Calculated properties

1. Y2ZrZn (P4mm, tetragonal): LDA density of states within about 0.2 eV of the Fermi level 1.199 states/eV per atom, mean Fermi velocity 2.431 10⁵ m/s
2. BaMg4La (F-43m): r²SCAN density of states within about 0.2 eV of the Fermi level 0.876 states/eV per atom, Drude plasma energy (mean over directions) 3.023 eV, resistivity times mean free path, ρλ (mean over directions) 21.08 10⁻¹⁶ Ω m²
3. MnPtCoNi5 (P4/mmm): r²SCAN density of states within about 0.2 eV of the Fermi level 0.922 states/eV per atom, spin polarisation near the Fermi level -66.63 %, largest spin moment on one atom 3.662 μB
4. Rb2In2PbSn (P4mm, tetragonal), +5.4% [001]/[110] shear strain: OFR2 (remark: doubtful) density of states within about 0.2 eV of the Fermi level 0.186 states/eV per atom